formula  symmetry  case  theory  work function [eV]
Hf2ZrTiN4  C2/m  (010) surface, 6.3 Å film  DFT (PBEsol)  3.26
tantalum disulfide  -  Bi replacing Ta in a sheet, in-plane εxx = εyy = +4%, 1/12 substitution  DFT (PBE)  5.95
Cu3Au-type Pt3Zn (111) surface  -  8.9 Å thick film  DFT (PBEsol)  5.29
Ta3MoCo2  Fmm2  (110) surface, 6.4 Å film  r2SCAN meta-GGA  4.44
TaSi2  -  (001) film, about 8 Å thick, with Ge for the outermost Si  DFT (PBEsol)  4.11
rhombohedral C2ScTa (11-20) surface  R-3m  6.3 Å thick film  DFT (PBEsol)  3.54
TiSiGe  Fdd2  (100) surface, 3.7 Å film  r2SCAN meta-GGA  3.95
rutile iridium oxide (100) surface  -  4.5 Å thick film  DFT (PBEsol)  6.00
ZrTiGe2  Amm2  (010) surface, 5.8 Å film  DFT (PBE)  3.92
tetragonal CdGa2PdSr (100) surface  P4/nmm  6.6 Å thick film  DFT (PBEsol)  3.62
tungsten phosphide  -  (11-20)-oriented film, ca. 10 Å thick, outermost phosphorus exchanged for carbon  DFT (PBEsol)  4.48
orthorhombic MoSi6W2 (001) surface  C222  19.8 Å thick film  r2SCAN meta-GGA  4.16